Calculated properties

According to GGA-PBEsol, ordered CdSe0.5Te0.5 (space group R-3m) (fixed Sn2SeTe cell) has a DOS within ~0.2 eV of EF of 0.394 states/eV per atom and a mean carrier speed at the Fermi energy of 3.742 10⁵ m/s.
According to revPBE, ordered Sn0.75Si0.25O2 (space group Immm) has a polycrystalline transverse sound velocity of 3.552 km/s and a Debye temperature (elastic) of 517.7 K.
Experiment gives SiC (phase not stated) an electron mass of 0.6 m_e. According to GFN1-xTB (tight binding), 21R-SiC (space group R3m) has a me* of 0.57 m₀.
According to PBE+D3(BJ), InSbSTe2 (space group R3m) (remark: doubtful) has a static k value of 106.6.
At the GGA-PBEsol level, antiperovskite Ca3PbO (space group Pm-3m) (+2% uniaxial strain along [110]) shows an E(ε) − E(0) of 2.936 meV per atom and an axial stress under uniaxial loading (tensile positive) of 2.154 GPa.
According to PET-MAD-S 1.6 (machine-learned potential), Ba2CaAs2 (space group Cmc21) (under biaxial strain of +1.2% in the (001) plane) has a volume per atom of 36.5 Å³ per atom.
At the SevenNet-l3i5 (machine-learned potential) level, InAlO3 (space group Pm-3m) (fixed YAlO3 cell) shows a bulk modulus B of 191 GPa.
At the GGA-PBEsol level, TaTiSiGe (space group Pm) shows a heat of formation of -0.53 eV/atom.